DFT results

BaO5PdSr2 [Immm, orthorhombic] by PET-MAD-S 1.6 (machine-learned potential) => shear modulus (VRH average) 51.64 GPa, modulus of elasticity (Hill average) 133.1 GPa, ν_H 0.289, v_L (polycrystal) 5.381 km/s, v_t (polycrystal) 2.932 km/s, Debye temperature Θ_D from the average sound velocity 392.0 K
Ga4Ni8ScTi2Zr [I4/mmm, tetragonal] by PET-OMat-S (machine-learned potential) => shear modulus (VRH average) 45.23 GPa, modulus of elasticity (Hill average) 123.5 GPa, elastic stiffness constant C11 187.9 GPa, elastic stiffness constant C12 135.0 GPa, elastic stiffness constant C13 135.9 GPa, elastic stiffness constant C33 180.0 GPa
ordered Hg0.4Zn0.6Te [R3m, rhombohedral] by PET-MAD-S 1.6 (machine-learned potential) => shear modulus (VRH average) 18.89 GPa, modulus of elasticity (Hill average) 49.46 GPa, elastic stiffness constant C11 70.17 GPa, elastic stiffness constant C12 29.20 GPa, elastic stiffness constant C13 26.83 GPa, elastic stiffness constant C33 84.14 GPa
TiPtPb [F-43m], on the lattice of HfPtPb by r2SCAN => shear modulus (VRH average) 40.73 GPa, modulus of elasticity (Hill average) 107.5 GPa, elastic stiffness constant C11 146.7 GPa, elastic stiffness constant C12 75.14 GPa, elastic stiffness constant C44 44.42 GPa, ν_H 0.319